Simulation summary

## zircon-type ytterbium arsenate, -3% strain applied along the [001] axis
PBEsol results
electron effective mass: 0.41 electron masses

## triclinic C14N2H6SeO (P1)
mTASK results
electron effective mass: 0.44 electron masses

## orthorhombic H4 Pt1 Sr1 (Immm)
r2SCAN-L results
electron effective mass: 0.31 electron masses

## Na2ScInCl6 (R3), +2.25% uniaxial strain along [1-100], other dimensions held
PBEsol results
remark: doubtful
electron effective mass: 4.81 electron masses